1. methylated a-SiO2 representing SiOCH, with surface densities of 2.8 nm⁻² for Si-CH3 and 1.4 nm⁻² for OH, reaction Ru(acac)2(CO)2 → Ru(acac)2(CO)* + CO (Ru(acac)2(CO)2 = bis(acetylacetonato)dicarbonylruthenium) at a full inhibitor layer of acetic acid (bound by AcOH + OH* → C2H3O2* + H2O; 0.7 per nm²), 1.45 nm² cell: HSE06-D3(BJ)//r²SCAN+rVV10 (remark: not checked against measurements; crowded by its periodic images; one patch of a glass that a learned potential made; the slab may have a lower form) activation energy E_a referenced to the adsorbed state 2.00 eV